Computed values

## freestanding (110)-oriented rutile SnO2 (P42/mnm) film 6 cation layers thick, 2 × 1 lateral cell, no adsorbates, 2 N-for-O substitutions and 1 O vacancy per 43 Å² of cell area, dopants in the outermost cation plane
one-shot HSE06 on r2SCAN+rVV10 orbitals and geometries results
remark: the same calculation in r2SCAN+rVV10 missed its lab check
segregation energy relative to dopants at the film center (negative when segregation is favored): -1.169 eV per N

## a free-standing (100) film of 6 cation layers cut from polar orthorhombic (Pca21) HfO2, polar axis c, 1×2 cell, bare, doped with 1 N for O and 1 F for O per 51 Å² cell, dopants in the second cation layer
one-shot HSE06 on r2SCAN+rVV10 orbitals and geometries results
remark: the same calculation in r2SCAN+rVV10 missed its lab check; the doped film is only metastable; the doped film is only metastable with the dopants in the middle
segregation energy relative to dopants at the film center (negative when segregation is favored): -0.130 eV per N

## a free-standing (101) film of 6 cation layers cut from anatase (I41/amd) TiO2, 2×1 cell, bare, doped with 1 N for O and 1 F for O per 39 Å² cell, dopants in the second cation layer
r2SCAN on r2SCAN+rVV10 geometries results
remark: the same calculation in r2SCAN+rVV10 missed its lab check
segregation energy relative to dopants at the film center (negative when segregation is favored): -0.029 eV per N

## polar o-phase (Pca21) ZrO2 (100) film with 6 layers of metal ions and vacuum on both sides, polar axis c, 1×2 cell, bare, doped with 1 N for O and 1 F for O per 51 Å² cell, dopants in the outermost cation layer
r2SCAN on r2SCAN+rVV10 geometries results
remark: the same calculation in r2SCAN+rVV10 missed its lab check; the doped film is only metastable with the dopants in the middle
segregation energy relative to dopants at the film center (negative when segregation is favored): -0.790 eV per N

## m-Hf0.5Zr0.5O2 (111) slab in vacuum (P21/c, 6 cation layers), Hf and Zr in alternate planes, bare, doped with 2 N for O and 1 O vacancy per 49 Å² cell, dopants in the second cation layer
r2SCAN on r2SCAN+rVV10 geometries results
remark: the same calculation in r2SCAN+rVV10 missed its lab check; includes a lasting rearrangement of the host
segregation energy relative to dopants at the film center (negative when segregation is favored): -0.381 eV per N